Calculated properties

Formula, System, Method, Remark, Quadrupole coupling C_Q of ¹⁷O [MHz]
amorphous InGaZnO4 of low density (5.24 g/cm³), "O atom (bonded to 1 Ga and 2 Zn; 3.36 Å from the defect) at an O vacancy (charge 0; the missing O was bonded to 2 Ga and 2 Zn; nearest metals Ga at 1.5 Å, Ga at 1.6 Å, Zn at 2.5 Å, Zn at 3.3 Å and Zn at 3.6 Å)", HSE06 on r2SCAN geometries, "such values missed their lab check; a learned potential made the glass; the sign means little, as η is near 1", -3.51